DFT results

## TeSe2 (P21/c)
r²SCAN+rVV10 results
effective electron mass at 6° to the c direction: 0.28 m_e
electron m* (∥ b): 1.1 m_e
electron mass in a direction 6° away from the perpendicular to the b–c plane: 1.2 m_e

## NH4BeCl3 (P1)
r²SCAN+rVV10 results
m_e* at 27° from b: 0.44 m_e
electron effective mass at 9° from [01−1]: 0.46 m_e
electron mass in a direction 11° away from the perpendicular to the b–c plane: 0.52 m_e

## La4N2S3 (C2/c)
r2SCAN meta-GGA results
electron effective mass at 9° from [101]: 0.77 m_e
electron effective mass at 28° from [10−1]: 0.85 m_e
electron m* (∥ b): 3.8 m_e

## LiIn2GaI4 (P2/m)
r²SCAN+rVV10 results
electron effective mass at 4° from [101]: 0.25 m_e
electron m* (∥ b): 0.32 m_e
electron effective mass at 7° from [10−1]: 0.46 m_e

## olivine-type Mg2SiS4 (Pnma)
r2SCAN meta-GGA results
electron m* (∥ b): 0.34 m_e
conduction-band effective mass along a: 0.39 m_e
c-axis electron effective mass: 1.3 m_e

## Na3Dy2SbTe6 (C2/m)
r²SCAN+rVV10 results
m_e* at 9° from the ab-plane normal: 0.78 m_e
effective mass of electrons at an angle of 9° to the crystallographic a axis: 1.0 m_e
electron m* (∥ b): 1.6 m_e

## C18H24CuN2O12 (P-1)
r²SCAN+rVV10 results
electron effective mass at 10° from [110]: 2.1 m_e
electron effective mass at 27° from [1−10]: 13 m_e

## PbV2O6 (Pnma)
r2SCAN meta-GGA results
electron m* (∥ b): 3.4 m_e
conduction-band effective mass along a: 7.5 m_e

## Y2BeAlBO7 (P21)
r2SCAN meta-GGA results
electron m* (∥ b): 0.92 m_e
electron effective mass at 21° from [10−1]: 1.0 m_e
electron effective mass at 3° from [101]: 1.1 m_e

## C12H24MnN6O8 (P-1)
r²SCAN+rVV10 results
electron mass in a direction 14° away from the perpendicular to the b–c plane: 4.8 m_e
m_e* at 3° from b: 7.4 m_e

## MgP2O6 (C2/c)
r2SCAN meta-GGA results
c-axis electron effective mass: 0.42 m_e
electron m* (∥ b): 0.54 m_e
electron effective mass perpendicular to the bc plane: 0.62 m_e

## Rb7NbAs4 (Pmn21)
r²SCAN+rVV10 results
conduction-band effective mass along a: 3.4 m_e
c-axis electron effective mass: 3.4 m_e
electron m* (∥ b): 9.7 m_e

## Li2TlAlO4 (I-42m)
r2SCAN meta-GGA results
electron effective mass in the ab plane: 0.34 m_e
c-axis electron effective mass: 0.41 m_e

## Li3SrMnN3 (R-3)
r2SCAN meta-GGA results
electron effective mass in the ab plane: 3.2 m_e
c-axis electron effective mass: 2.6 m_e

## Sr2YUO6 (P21/c)
r²SCAN+U results
m_e* at 8° from the ab-plane normal: 1.8 m_e
electron m* (∥ b): 2.3 m_e
effective mass of electrons at an angle of 8° to the crystallographic a axis: 2.6 m_e

## CaCuGe2O6 (P21/c)
r2SCAN meta-GGA results
c-axis electron effective mass: 19 m_e

## Se2Br (C2/m)
r²SCAN+rVV10 results
electron m* (∥ b): 0.16 m_e
effective mass of electrons in the [10−1] direction: 0.72 m_e
m_e* at 23° from the ab-plane normal: 1.6 m_e

## C18H18O (P21)
r²SCAN+rVV10 results
electron m* (∥ b): 3.1 m_e
conduction-band effective mass along a: 12 m_e

## Na5PuO4 (C2/m)
r2SCAN meta-GGA results
electron m* (∥ b): 0.31 m_e
m_e* at 8° from the ab-plane normal: 1.2 m_e
effective mass of electrons at an angle of 8° to the crystallographic a axis: 1.7 m_e

## NiSe3O9 (Cc)
r²SCAN+U results
effective electron mass at 9° to the c direction: 3.5 m_e
electron m* (∥ b): 3.6 m_e
electron mass in a direction 9° away from the perpendicular to the b–c plane: 12 m_e

## BaSn2O3 (Pnna)
r2SCAN meta-GGA results
conduction-band effective mass along a: 0.41 m_e
c-axis electron effective mass: 0.54 m_e
electron m* (∥ b): 22 m_e

## KAg2IrCl6 (R-3)
r²SCAN+rVV10 results
electron effective mass in the ab plane: 6.8 m_e
c-axis electron effective mass: 6.5 m_e

## NaCa2SbO (P4/mmm)
r2SCAN meta-GGA results
electron effective mass in the ab plane: 0.49 m_e
c-axis electron effective mass: 0.11 m_e

## Mn(SO4)Cl (C2/c)
r²SCAN+U results
electron effective mass at 2° from [101]: 2.1 m_e

## RbAsBrF3 (P-1)
r2SCAN meta-GGA results
effective mass of electrons at an angle of 17° to the crystallographic a axis: 1.8 m_e
effective electron mass at 15° to the b* axis: 3.3 m_e
electron effective mass at 12° from [101]: 5.1 m_e

## Sr2CaRhO6 (P21/c)
r2SCAN meta-GGA results
electron m* (∥ b): 0.67 m_e
conduction-band effective mass along a: 0.84 m_e
conduction-band effective mass normal to the (001) plane: 19 m_e

## KMgCl2F (P4/mmm)
r2SCAN meta-GGA results
electron effective mass in the ab plane: 0.37 m_e
c-axis electron effective mass: 0.57 m_e

## HgMnO3 (P-1)
r²SCAN+U results
m_e* at 16° from the ab-plane normal: 0.65 m_e
effective mass of electrons at an angle of 16° to the crystallographic a axis: 0.80 m_e
effective electron mass at 16° to the b* axis: 2.6 m_e

## HfTiSi2O8 (I-4m2)
r2SCAN meta-GGA results
electron effective mass in the ab plane: 3.8 m_e
c-axis electron effective mass: 13 m_e

## FrLiZnSe2 (I-4m2)
r²SCAN+rVV10 results
electron effective mass in the ab plane: 0.19 m_e
c-axis electron effective mass: 0.23 m_e

## La2SnO5 (Pbam)
r2SCAN meta-GGA results
c-axis electron effective mass: 0.34 m_e
electron m* (∥ b): 0.49 m_e
conduction-band effective mass along a: 0.55 m_e

## C10H16O4 (P21)
r²SCAN+rVV10 results
electron effective mass at 4° from [10−1]: 2.8 m_e
electron effective mass at 11° from [101]: 7.7 m_e